We ran r²SCAN on HSE06 geometries on a defect pair of a substitutional C impurity at the O site and a substitutional Y impurity at the Hf site in ordered Hf0.5Zr0.5O2 in Pc (polar orthorhombic phase, Hf and Zr in alternate (001) planes, charge 0, spin 1/2, on the O site with 2 Hf and 2 Zr at a mean 2.19 Å, about C1 symmetry, nucleus: Hf with 6 O at 2.07 to 2.24 Å and 1 C at 2.41 Å, 2.41 Å from the atom with the most spin) (remark: this charge is never the stable one) and found that its spin density integrated over the atom's Voronoi cell is 0.049 electrons.
We ran r²SCAN+rVV10 on ZrO2:Ba (Pca2₁, 6.25% cation-site substitution, 3.12% of O sites vacant for charge balance) ((111) film at +2% biaxial strain, one quasi-random Zr30Ba2O62 cell, uniform polarization reversal with oxygen crossing the cation planes, through Pbcm) (remark: the polar phase is strongly distorted) and found that its mean anion displacement between the two polarization states, relative to the cations is 0.808 Å and its mean effective charge of an anion over its switching displacement is -2.02 e.
When a Zn atom (bonded to 5 O at 1.98 to 2.20 Å) in amorphous In-Ga-Zn oxide (In:Ga:Zn = 2:1:2) (defect-free, quenched sample 5) is calculated with r²SCAN with semicore states (remark: such values missed their lab check; a learned potential made the glass), the nuclear quadrupole coupling constant C_Q of ⁶⁷Zn is 20.1 MHz.
We ran r2SCAN meta-GGA on Co at an interstitial site in rhombohedral BaTiO3 (remark: a lower state may be missing) and found that its number of unpaired electrons in the +4 charge state is 3, its number of unpaired electrons in the +3 charge state is 2, its number of unpaired electrons in the +2 charge state is 1, its number of unpaired electrons in the +1 charge state is 0.0 and its number of unpaired electrons in the 0 charge state is 1.
When a Zn atom (bonded to 4 O at 1.94 to 2.15 Å) in amorphous In-Zn oxide (In:Zn = 1:2) (defect-free, quenched sample 4) is calculated with LAK on r²SCAN geometries (remark: such values missed their lab check; a learned potential made the glass), the nuclear quadrupole coupling constant C_Q of ⁶⁷Zn is -26.7 MHz.
We ran r2SCAN meta-GGA on an O atom (bonded to 4 Zn; 2.73 Å from the defect) at interstitial H (charge -1; as H on metal; nearest metals Zn at 1.7 Å, Zn at 1.7 Å, Zn at 2.1 Å, Zn at 2.6 Å and In at 3.1 Å) in amorphous In-Zn oxide (In:Zn = 1:5) (remark: such values missed their lab check; a learned potential made the glass; usually not the lowest form at this charge; the sign means little, as η is near 1) and found that its electric quadrupole coupling constant C_Q of the O-17 nucleus is -1.02 MHz and its electric field gradient asymmetry parameter is 0.95.
When the reaction SiH2Cl2* → SiHCl2* + H* on Si-terminated NiSi2(111) precovered with 5.2 CH2CHCH2 per nm² (1.15 nm² cell) is calculated with harmonic transition-state theory on optB88-vdW//rev-vdW-DF2 (remark: the same calculation in rev-vdW-DF2 missed its lab check on clean surfaces' barriers; the surface itself rearranges; the layer has a lower arrangement that the search missed; the barrier may be too high, as the path starts above the reactants' lowest state; the layer rearranges into a higher form than its reference, and a lower one may exist; the search may have missed a lower arrangement of the layer), the lg(k_fwd/s⁻¹) at 200 °C is -8.6, the lg(k_fwd/s⁻¹) at 300 °C is -5.1, the lg(k_fwd/s⁻¹) at 400 °C is -2.7 and the log₁₀(k_−1/s⁻¹), reverse step, per site with θ = 1 for each reacting adsorbate, T = 300 °C is -3.6.
When Mg on Si's site next to P on Si's site in 4H-SiC in P63mc (in its lowest form at each charge) is calculated with DD-r²SCAN (remark: not checked against measurements), the lowest eigenvalue of the elastic dipole tensor in charge state 0 (positive for lattice expansion) is 3.2 eV, the middle principal value of the elastic dipole tensor Pij at q = 0 (positive = expands the crystal) is 6.8 eV and the highest principal component of the elastic dipole tensor, P_max (charge state 0, positive for expansion of the host) is 10.9 eV.
When one Kr atom in organosilicate glass (SiCOH) with one methyl group to each Si (modelled as Si22C22O33H66) is calculated with r²SCAN+rVV10 (remark: not checked against measurements; the glass is a bond-switching model), the binding energy at the deepest site in the host (free gas as zero, negative if bound, median across 5 cells) is -0.20 eV and the energy of solution from the free gas into the most stable site, zero-point energy included (negative if bound, median of 5 simulation cells) is -0.19 eV.
When the sublimation Ga2(C5H10N)2(Me)4(s) → Ga2(C5H10N)2(Me)4(g) (C5H10N has SMILES [NH-]C1CCCC1) (molecular crystal, space group P21, hypothetical packing copied from the Al analogue) is calculated with PBE0-D4//rev-vdW-DF2 (remark: the same calculation in rev-vdW-DF2 missed its lab check on differences between like compounds), the sublimation energy excluding zero-point and thermal contributions is 114.0 kJ mol⁻¹, the ΔH_sub(298 K) is 110.1 kJ mol⁻¹ and the D4 contribution to ΔE_sub (static) is 128.9 kJ mol⁻¹.
We ran DFT-LDA on WSSe bilayer, AbA AbA stacked, layers S-W-Se (lower) and Se-W-S (upper) counted from the bottom (under a vertical pressure of 4 GPa, sites lettered from the bottom, anions in capitals) (remark: not checked against measurements) and found that its enthalpy relative to AbA BcB stacking is 197.10 meV per unit cell and its vdW gap d_vdW (atomic plane to atomic plane) is 3.407 Å.
We ran ωB97M-V/SMD//B3LYP-D4 with no outer waters on [ZnI2(H2O)2] in aqueous solution (tetrahedral, singlet) and found that its E(HOMO) is -8.925 eV, its E_LUMO (possibly a diffuse state) is 0.585 eV, its continuum-model energy of solvation is -133.7 kJ mol⁻¹ and its electric dipole moment is 14.04 D.
When amorphous MoN with one Mo atom replaced by Au (mean over sites) is calculated with PBEsol on r²SCAN geometries (remark: not checked against measurements; a learned potential made the glass), the ΔE_sub, reference: bulk Au, bulk Mo is 3.17 eV.
We ran r²SCAN+rVV10//rev-vdW-DF2 on the reaction SiH4* + Cl* → SiH3* + HCl* on Si-terminated MnP-type RhSi(011) (axes b < a < c) precovered with 8.8 Cl per nm² (1.58 nm² cell) (remark: the same calculation in rev-vdW-DF2 missed its lab check on clean surfaces' barriers; DFT didn't follow the whole path) and found that its activation energy relative to the separately adsorbed reactants is 0.87 eV and its reverse barrier referenced to the products adsorbed separately is 1.47 eV.
When the first intermediate in the aqueous cleavage of the Si-Si bond of SiF3-SiH(SiH3)2 (a cluster model of silicon) by HF (3 further explicit waters, etchant at 1 mol/L, associative path; at this point: adduct) is calculated with ωB97M-V/SMD//B3LYP-D4, the WBI(Si–Si_leaving) is 0.88, the charge of the central Si in Knizia's intrinsic atomic orbital scheme is 1.71 e and the IAO charge on the leaving Si is -0.09 e.
When dissolved Na in Ni2Si in Pnma (rich limits set by the pure elements or spontaneous vacancies, ignoring other compounds) is calculated with RPBE on r²SCAN geometries (remark: not checked against measurements; the whole cell distorts, so it may depend on the cell's size; this route is in doubt), the activation energy for interstitial diffusion at equilibrium under Ni-rich conditions, referenced to the most stable site is 4.82 eV and the activation energy for interstitial diffusion at equilibrium under Si-rich conditions, referenced to the most stable site is 4.36 eV.
We ran DD-PBE0 on HSE06 geometries on a defect pair of a substitutional Ag impurity at the Zn site and a substitutional Li impurity at the Zn site in wurtzite ZnO in P63mc (charge 0, spin 1, about Cs symmetry, nucleus: Zn with 4 O at 1.95 to 2.01 Å, 3.26 Å from the atom with the most spin) and found that its zinc-67 nuclear quadrupole coupling constant (NQCC) is 12.7 MHz and its spin density integrated over the atom's Voronoi cell is 0.005 electrons.
When a substitutional O impurity at the F site in fluorite CaF2 (net spin 1 μB at charge 0 and 0 μB at charge -1) is calculated with HISS, the configuration-coordinate difference ΔQ between the q = 0 and q = -1 equilibrium geometries is 3.01 amu^½ Å and the ΔR_max between charge states 0 and -1 is 0.21 Å.
When a neutral Pb atom on Ge's site in clean Ge(111)-(2×2) with adatoms (1.66 nm² cell) is calculated with RPBE//r²SCAN+rVV10 (remark: r2SCAN+rVV10 missed its lab check), the energy change on moving the atom from the sixth atomic layer into an adatom's place, negative if favourable is -1.39 eV, the segregation energy L6 → L1 (under adatom), negative = favourable is -0.60 eV, the ΔE_seg from atomic layer 6 to a threefold site of atomic layer 1 (top layer = 1), negative if favourable is -0.89 eV, the energy change on moving the atom from the sixth layer to the second layer is -0.44 eV and the 6th-to-3rd-layer segregation energy, negative when segregation is favoured is -0.21 eV.
When a defect pair of a substitutional B impurity at the Si site and K at an interstitial site in low quartz (SiO2) (in its lowest form at each charge) is calculated with HSE06 hybrid DFT (remark: the supercell may bias an open shell's anisotropy; depends on the cell's size; it may have changed its form; not checked against measurements), the (+1/0) charge transition level above the VBM at +1.5% hydrostatic volume change is 1.489 eV and the (+1/0) charge transition level above the VBM at -2% biaxial strain in the (001) plane is 1.452 eV.
We ran r²SCAN with semicore states on an O atom (bonded to 2 Ga and 2 Zn at 1.84 to 2.18 Å) in amorphous In-Ga-Zn oxide (In:Ga:Zn = 1:2:1) (defect-free, quenched sample 8) (remark: such values missed their lab check; a learned potential made the glass; the sign means little, as η is near 1) and found that its electric quadrupole coupling constant C_Q of the O-17 nucleus is -2.12 MHz.
We ran HSE06 hybrid DFT on a substitutional Gd impurity at the Mg site in ordered Mg0.75Cd0.25Te in P-43m (an ordered alloy) (remark: the carriers may be the host's own; spin-orbit coupling matters here, and is left out; the host's gap may be too narrow; this method missed its lab check; 4f levels left out) and found that its (1+/1−) level relative to the valence band maximum is 2.54 eV and its (1+/1−) level's depth below the conduction band minimum is 0.21 eV.
We ran ωB97M-V//r²SCAN+rVV10 on HfCp(NMe2)3 adsorbed on bare β-Si3N4(0001) (coverage 0.67 per nm², intact) (remark: not checked against measurements; partly dissociated, with a bond stretched by over 18%; the surface is metastable, as it has a lower form; at best metastable, as a reacted form is lower in r2SCAN+rVV10) and found that its adsorption energy, defined as E(adsorbate/surface) − E(surface) − E(free adsorbate) is -6.46 eV.
When the band of the Ga-O stretch of O bonded to Ga and Si (mixed with the antisymmetric Si-O stretch of O bonded to Ga and Si; the higher in wavenumber of 2 such; one mode per cell) at the reacting site after the step O-H* + O-SiMe2(NMe2)* → (O)2SiMe2* + HNMe2 (earlier: SiMe2(NMe2)2 binds at O-H and loses NMe2 as HNMe2) on amorphous InGaZnO4 with 6.9 OH per nm² (1.2 nm² cell) is calculated with r²SCAN+rVV10 (remark: not checked against measurements; one small patch, and a learned potential made the glass; the product may have lower forms), the infrared intensity I⊥ (per cell, field perpendicular to the surface plane) is 2.2 km/mol.
We ran B3LYP-D4/C-PCM with no outer waters on the aqueous [Ce(C5H7O2)(OH)(H2O)6]²⁺ ion (tricapped trigonal prismatic, singlet, ligand bound by 2 carbonyl O; ligand, in any protonation state: acetylacetonate) and found that its highest harmonic frequency is 3836 cm⁻¹.
When a defect pair of a substitutional Hf impurity at the Y site and an O self-interstitial in cubic Y2O3 (charge 0, spin 1/2, on the Y site with 6 O at a mean 2.28 Å, about C1 symmetry, nucleus: O with 1 O at 2.16 Å, 1 Hf at 2.18 Å and 3 Y at 2.27 to 2.49 Å, 2.16 Å from the atom with the most spin) is calculated with HSE06 hybrid DFT (remark: this charge is never the stable one), the principal component of A(¹⁷O) with the smallest absolute value is -14.8 MHz, the ¹⁷O A-tensor eigenvalue of intermediate magnitude is -15.6 MHz, the ¹⁷O principal hyperfine coupling constant (largest in magnitude) is -184 MHz and the core-polarization contribution to the ¹⁷O isotropic hyperfine coupling constant is 48.3 MHz.
We ran HSE06+D3(BJ) on an O dangling bond (backed by one Hf) with added H near the interface of amorphous HfO2 on monolayer MoS2 (2.0 Å into the amorphous HfO2 from interface 1) (remark: one site in one model) and found that its spin-only total magnetic moment of the supercell, charge state 0 is 0.00 μB.
We ran r2SCAN meta-GGA on MgZnO2 (Pmc21) with H on 1.56% of the O sites (6.6×10²⁰ cm⁻³) (ordered alloy, periodic array of neutral dopants, site beside 2 Mg and 2 Zn, at the undoped r2SCAN lattice, site symmetry m, no spin-orbit coupling) (remark: the same calculation in HSE06 missed its lab check; another form is close in energy, and other methods may prefer it) and found that its theoretical doped-minus-undoped band gap difference using the host-like band edges is 0.098 eV.
When a Zn atom (bonded to 3 O; to 4 O without the defect; 1.95 Å from the defect) at an O vacancy (charge 0; the missing O was bonded to 1 In and 3 Zn; nearest metals In at 1.5 Å, Zn at 1.9 Å, Zn at 2.2 Å, Zn at 2.9 Å and Zn at 3.3 Å) in amorphous indium-zinc oxide (1:1 In:Zn) is calculated with LAK on r²SCAN geometries (remark: such values missed their lab check; a learned potential made the glass), the nuclear quadrupole coupling constant C_Q of ⁶⁷Zn is -29.2 MHz.
We ran r²SCAN+rVV10 on an F atom (in C5HF6O2; bonded to C; F-C 1.32 Å; one of 2 alike) of reacted hexafluoroacetylacetone (enol) (split into C5HF6O2 (on Hf) and H (on O)) on fluorine-terminated m-HfO2(001) with a bridging F density of 7.6 nm⁻² (coverage 0.95 per nm²) (remark: one of several forms of this termination; the surface is metastable, as it has a lower form; other products may be lower) and found that its Δz above the uppermost heavy atom of the adsorbate-free surface is 2.2 Å.
We ran r2SCAN meta-GGA on a free-standing 1.13 nm thick (112) film of NbAs in I41md (10 atomic layers, unlike faces with the top one Nb-terminated, with 3.2 O atoms/nm² adsorbed in an ordered layer on the top face, 300 K, current along [1-10], by projection on atomic spheres) (remark: magnetic here, unlike the bulk, perhaps spuriously; functionals differ widely on its moments; very sensitive to the Fermi level) and found that its proportion of the total ballistic conductance G_bal in the oxygen adlayer is 1.1 %, its fraction of the ballistic conductance carried by layer 1 from the top (Nb) is 23.3 %, its fraction of the ballistic conductance carried by layer 2 from the top (As) is 2.4 %, its fraction of the ballistic conductance carried by layer 3 from the top (Nb) is 14.7 %, its fraction of the ballistic conductance carried by layer 4 from the top (As) is 1.5 % and its fraction of the ballistic conductance carried by layer 5 from the top (Nb) is 11.0 %.
We ran TASK on an N vacancy with added O near the interface of Si3N4 on the polar faces of Al0.25Ga0.75N (3.9 Å into the Al0.25Ga0.75N from interface 1, the metal face, (0001), of Al0.25Ga0.75N against Si3N4) (remark: one site in one model; shallow levels aren't counted) and found that its stable charge state at the VBM of Al0.25Ga0.75N is 1 e and its most stable defect charge when the Fermi energy is at the bottom of the Al0.25Ga0.75N conduction band is -1 e.